DFT results

At the PBE0-D3(BJ)//ωB97X-D3(BJ) level, Cl-atom loss on electron ionization of gaseous SnClBr3 (products: SnBr3⁺ + Cl + 2 e⁻) (remark: not checked against measurements) shows a thermochemical threshold at 0 K of 11.66 eV. According to r²SCAN-D4//ωB97X-D3(BJ), O-atom loss on electron ionization of gaseous SbOCl (products: SbCl⁺ + O + 2 e⁻) (remark: not checked against measurements) has a thermochemical threshold at 0 K of 12.99 eV. At the B2GP-PLYP-D3(BJ)//ωB97X-D3(BJ) level, the gas-phase dissociative electron attachment e⁻ + Ir(C5Me5)(CO)2 → Ir(CO)2⁻ + C5Me5 (remark: not checked against measurements) shows a thermochemical threshold at 0 K of 2.21 eV. At the B2GP-PLYP-D3(BJ)//ωB97X-D3(BJ) level, the NC4H8⁺ (rearranged structure) + TaCl4⁻ ion-pair channel of electron collisions with TaCl4(NC4H8) in the gas phase (ligand: pyrrolidino) (remark: not checked against measurements; a ground state's spin is unsure) shows a thermochemical threshold at 0 K of 7.04 eV.